Simulation summary

thermal ALD of Ru on Ru(10-15) from Ru(C2H5)Cp(CO)2, then H2O, doses: 10 Pa for 2 s then 100 Pa for 10 s, with 5 s purges
functional: a mean-field microkinetic model on r²SCAN+rVV10//rev-vdW-DF2 (worse than guessing on published processes)
remark: this model missed its lab check; every site acts as a step edge in the model; the precursor already loosens a ligand as it lands; the model has no sink for the precursor's carbon, so any that stays limits growth; no growth of Ru; that may be false, as this functional puts deposition too far uphill; not yet steady
net Ru deposition per ALD cycle at 200 °C: 0.00 atoms/nm²

α-quartz SiO2(0001) slab with a geminal hydroxyl coverage of 9.7 OH/nm², ordered monolayer of the silanetriol C4H12O3Si (O-H* + R-Si(OH)3 → O-Si(OH)2R* + H2O, R = butyl), 3.25 × 10¹⁴ molecules/cm², 2 per cell
functional: rev-vdW-DF2
remark: this kind of calculation missed its lab check; the silanes aren't cross-linked; includes a rearrangement of the surface
monolayer height, measured from the uncoated surface's highest atom to the molecules' highest atom with H omitted: 5.8 Å

carbon-bridged OSG (SiCOH) with bridging CH2:O = 1:3 (model Si32C16O48H32), reaction Si-C + NH3 → Si-NH2 + H-C of one molecule with one Si-C bond, one representative 1.87 Å Si–C bond, first shell of attacked Si: 2 O + 2 C, of leaving C: 2 H + 2 Si at 109°, 110° and 111° from the bond, values for the reacted structure
functional: r²SCAN+rVV10
remark: the glass is a bond-switching model
distance of the departing carbon atom from the attacked silicon atom: 4.13 Å
Si(attacked)–N(molecule) distance: 1.70 Å
distance between the N of the molecule and the transferred H: 2.79 Å
C(leaving)–H(transferred) distance: 1.09 Å

Al(acac)Cl2* → Al(acac)Cl* + Cl* on the Al/Ni-terminated NiAl(110) surface, acac: acetylacetonate
functional: optB88-vdW//rev-vdW-DF2
remark: the same calculation in rev-vdW-DF2 missed its lab check
activation energy (E_a) relative to the adsorbed reactant state: 0.01 eV
energy of the activated complex relative to the reactant in the gas phase: -1.12 eV

gas-phase reaction Bi(iPr)3 → Bi(iPr)2 + iPr
functional: a collision-limit estimate on CCSD(T)//PBE0-D3(BJ)
remark: not checked against measurements
upper-bound log10 k(p→∞) at 200 °C, with k in s⁻¹: -1.0
upper-bound log10 k(p→∞) at 300 °C, with k in s⁻¹: 2.7
upper-bound log10 k(p→∞) at 400 °C, with k in s⁻¹: 5.3

N_O defect in a-Ga-Zn-O (Ga/Zn = 1/5), O site originally coordinated by four Zn atoms at 1.90, 1.95, 1.99 and 2.06 Å
functional: HSE06 hybrid DFT
remark: a learned potential made the glass; not checked against measurements, and a related check on crystals missed; the RPA puts such levels lower in energy; one site in one model
(+/−) defect level below the bottom of the conduction band: 1.25 eV

clean W(110), reaction [S]* + Ta(NMe2)5 → NMe2* + [S]Ta(NMe2)4 (Ta(NMe2)5 = pentakis(dimethylamido)tantalum) at a full inhibitor layer of butanethiol (bound by BuSH → C4H9* + S* + ½ H2; 2.7 per nm²), supercell area of 1.48 nm²
functional: rev-vdW-DF2//r²SCAN+rVV10
remark: not checked against measurements
transition-state energy relative to the separated reactants: 1.90 eV
activation barrier relative to the adsorbed state: 2.72 eV
reaction energy between isolated reactants and isolated products: 3.22 eV

unsupported 6-cation-layer ZrO2 (100) slab cleaved from the antipolar Pbca phase, each surface loses 1 O per 27 Å² cell and gains 2 Cl per O lost, hkl referred to a 10.1 × 5.3 × 5.1 Å cell
functional: HSE06 on r²SCAN+rVV10 geometries
remark: not checked against measurements; the k-mesh can miss a band edge
mean electron affinity χ of the two faces, referenced to the bulk conduction band minimum: 4.32 eV

gaseous Pd(O2CH), name: (formato)palladium
functional: B2GP-PLYP-D3(BJ)//ωB97X-D3(BJ)
remark: not checked against measurements
vertical IE: 9.54 eV
adiabatic electron affinity EA_ad (anion undergoes rearrangement): 1.69 eV
vertical detachment energy (VDE) of the structurally rearranged anion: 2.22 eV

R3m-phase InGaZnO4 doped on the In site at Tl/(Tl + In) = 25 at.% (3.1×10²¹ Tl atoms/cm³), crystal with separate Ga and Zn layers, neutral dopants in a periodic supercell, undoped r2SCAN lattice parameters, without SOC
functional: LAK on r²SCAN geometries
remark: not checked against measurements
free carriers per dopant in the host bands: 0.00

gas-phase reaction AlH2(OSiMe3) → AlH2 + OSiMe3
functional: a collision-limit estimate on CCSD(T)//PBE0-D3(BJ)
remark: not checked against measurements
upper-bound log10 k(p→∞) at 200 °C, with k in s⁻¹: -45.2
upper-bound log10 k(p→∞) at 300 °C, with k in s⁻¹: -34.2
upper-bound log10 k(p→∞) at 400 °C, with k in s⁻¹: -26.4

first intermediate in the aqueous cleavage of the Zr-O bond of ZrF3-OZr(OH)3 (a cluster model of ZrO2) by H2O2 (keeping its O-O bond), 3 further explicit waters, etchant at 1 mol/L, a path on which the metal first binds the new group; at this point: with the bond whole and a new group other than water on the metal
functional: B3LYP-D4/C-PCM
distance between the central Zr and the leaving O: 2.119 Å

tungstenite (WS2) (space group P63/mmc), carbon dopant on a tungsten site
functional: r²SCAN+rVV10 with HSE06 band edges
remark: a charge may not be stable
lowest stable charge state: -2 e

the reactant complex of the gas-phase protolysis NbCl5 + HCOOH → Nb(HCOO)Cl4 + HCl, singlet
functional: ωB97X-D3(BJ)
distance between the Nb and Cl atoms whose bond is broken in the reaction: 2.40 Å
Nb-Cl MBO (bond broken on reaction): 0.91
distance between the H and O atoms whose bond is broken in the reaction: 0.99 Å
H-O MBO (bond broken on reaction): 0.87
Nb–O distance (bond formed in the reaction): 2.25 Å
Mayer bond order of the new Nb–O bond made by the reaction: 0.31

gas-phase reaction Si(CH3)3(N(CH3)2) + Si(O)(OSiH3)3 → Si(CH2)(CH3)2(N(CH3)2) + Si(OH)(OSiH3)3, second reactant: a molecular model of a non-bridging oxygen, which is an Si-O radical; surface modeled: silica
functional: transition-state theory with Eckart tunneling on PBE0-D3(BJ)//ωB97X-D3(BJ)
remark: not checked against measurements; overstated, as the saddle lies below the reactants
log₁₀[k_∞(100 °C)/(cm³ molec⁻¹ s⁻¹)]: -13.4
log₁₀[k_∞(200 °C)/(cm³ molec⁻¹ s⁻¹)]: -14.4
log₁₀[k_∞(300 °C)/(cm³ molec⁻¹ s⁻¹)]: -14.9
log₁₀[k_∞(400 °C)/(cm³ molec⁻¹ s⁻¹)]: -15.3

gas-phase silylation TS for MoCl4 + SiH2Cl2 → Mo(SiHCl2)Cl3 + HCl, reaction in the triplet state
functional: ωB97X-V
imaginary frequency magnitude: 871 1/cm
molybdenum–hydrogen interatomic distance for the additional bond joining the reactants: 1.84 Å
order of the additional molybdenum-hydrogen bond between the two reacting species from Mayer analysis: 0.30
overall charge on the first reactant's atoms by Hirshfeld (stockholder) partitioning: -0.09 e
summed atomic spin populations Σρ_spin of the reactant 1 fragment: 1.98